First-principles data

According to HSE06 hybrid DFT, a (100)-oriented TaNi2Al5 surface [I4/mmm] (7.9 Å thin film) has an electron work function of 4.41 eV.
According to MGGAC, a (10-10)-oriented MgLaPt2Al2 surface [P-3m1] (11.4 Å thin film) has an electron work function of 4.38 eV.
According to DFT (PBEsol), the (11-20) surface of CoNi [P-6m2] (4.9 Å film) has an electron work function of 4.58 eV.
According to DFT (PBEsol), a (110)-oriented NiAl5 surface [P4/mmm] (5.9 Å thin film) has an electron work function of 4.50 eV.
According to optB88-vdW, a (100)-oriented SrAu2Ag2 surface [I4/mmm] (6.2 Å thin film) has an electron work function of 3.85 eV.
According to HSE06 hybrid DFT, P substituting for Se (site 1 of 8) in a sheet of HfTa2TiSe8 (1 in 32) (remark: doubtful: the cells may differ in a second way, such as a distortion that only some of them made, so their differences needn't come from the stated change) has an electron work function of 5.14 eV.
According to DFT (PBEsol), the (100) surface of Ti2Ta2Zn [Fmmm] (6.9 Å film) has an electron work function of 3.94 eV.
At the HSE06 hybrid DFT level, a thin film exposing the (100) face of Rh5Ge3 (thickness ≈ 14 Å, Au substituted for the outermost Rh) shows an electron work function of 4.52 eV.
At the HISS level, a thin film exposing the (100) face of NiS2 (thickness ≈ 9 Å, Se substituted for the outermost S) shows an electron work function of 5.23 eV.
At the DFT (PBEsol) level, a (10-11) film of Cr2Pd2C (about 7 Å thick (on the ordered crystal's own axes), with Ti for the outermost Cr) shows an electron work function of 4.01 eV.
According to r²SCAN+D3(BJ), a (100)-oriented Nb2In5 surface [P4/mbm] (5.0 Å thin film) has an electron work function of 4.47 eV.
At the DFT (PBEsol) level, a (001)-oriented Sr2Rh3Sb4 surface [Fmmm] (6.6 Å thin film) shows an electron work function of 3.78 eV.
According to HSE06 hybrid DFT, the (101) surface of TaNb2Ge2 [P4/mbm] (9.4 Å film) has an electron work function of 3.93 eV.
At the r2SCAN meta-GGA level, a (001)-oriented Fe2AgS3 surface [P2_1/c] (10.6 Å thin film) (remark: doubtful) shows an electron work function of 5.48 eV.
At the DFT (PBEsol) level, a (100)-oriented MgIrGe surface [P4/nmm] (12.2 Å thin film) shows an electron work function of 4.33 eV.
According to DFT (PBEsol), a (100)-oriented FePt surface [C2/m] (13.0 Å thin film) has an electron work function of 5.14 eV.